Q: What does RPBE//r2SCAN+rVV10 give for the etch step (*O)3Si(OH) + HF(g) + H2O(g) → (*O)3SiF + H2O(g) + H2O(g) (HF replacing OH, with H2O as the proton's relay) on α-quartz SiO<sub>2</sub>(10-10) surface with 7.6 vicinal Si-OH groups per nm² (simulation box with 1.31 nm² in-plane area) (remark: not checked against measurements)?
A: The E<sub>coads</sub> (both molecules before reaction, negative when bound) is -0.59 eV, the energy of reaction for infinitely separated reactants and products is -0.05 eV, the energy of the adsorbed products relative to the separated reactants is -0.60 eV and the E<sub>des</sub> (both gaseous products together) is 0.56 eV.